formula, space group, case, functional, strain energy [meV/atom], mean in-plane stress (negative in compression) [GPa]
NiAl2, C2/m, +0.75% biaxial strain in the (100) plane, EAM (force field), 1.098, 1.731
tetragonal InTe, I4/mcm, -0.8% biaxial strain in the (100) plane, PBEsol, 0.757, -0.493
Fe3CoPtNi7, Pmmm, "+1% biaxial strain in the (001) plane, other dimensions held", MACE-MPA-0 (machine-learned potential), 3.199, 4.276
RhCo7, Fm-3m, +1.5% biaxial strain in the (001) plane, PBEsol, 4.172, 3.973